HISS gives Ga-site Sc neighboring F at an interstitial site in gallium nitride (total magnetic moment 0 μB for q = +1 and 1 μB for q = 0) (remark: the same atoms are lower as another defect; a lower electronic state was found; one charge is never the lowest (negative U); from an extrapolated curve; such values missed their lab check) an E_rel (q = 0, from the q = +1 geometry) of 4.33 eV.

HSE06 predicts that O-site N neighboring an O monovacancy in monoclinic hafnium oxide (space group P21/c) (on O bonded to 4 Hf at 2.20 Å on average and O bonded to 4 Hf at 2.20 Å on average, magnetization 1 μB per cell at charge 0 and 0 μB per cell at charge -1, not the lowest-energy form at charge 0) (remark: such values missed their lab check) has an E_rel (q = 0, from the q = -1 geometry) of 0.97 eV, a S (q = 0, from the q = -1 geometry) of 29, an effective harmonic phonon energy of the q = 0 potential energy curve in the 0/-1 configuration coordinate diagram of 27 meV, an E_rel (q = -1, from the q = 0 geometry) of 0.95 eV, a S (q = -1, from the q = 0 geometry) of 28 and an effective harmonic phonon energy of the q = -1 potential energy curve in the 0/-1 configuration coordinate diagram of 27 meV.

DD-r2SCAN predicts that a substitutional Au impurity neighboring the Si self-interstitial in silicon (total magnetic moment 0 μB for q = +1 and 1 μB for q = 0) (remark: it has rearranged away from the named sites; one charge is never the lowest (negative U); from an extrapolated curve; such values missed their lab check) has an E_rel (q = 0, from the q = +1 geometry) of 0.14 eV.

DD-r2SCAN gives O-site Te in alpha-alumina (space group R-3c) (total magnetic moment 1 μB for q = +1 and 0 μB for q = 0) (remark: such values missed their lab check) an E_rel (q = +1, from the q = 0 geometry) of 1.36 eV, a S (q = +1, from the q = 0 geometry) of 30, an effective harmonic phonon energy of the q = +1 potential energy curve in the +1/0 configuration coordinate diagram of 36 meV, an E_rel (q = 0, from the q = +1 geometry) of 1.49 eV, a S (q = 0, from the q = +1 geometry) of 34 and an effective harmonic phonon energy of the q = 0 potential energy curve in the +1/0 configuration coordinate diagram of 35 meV.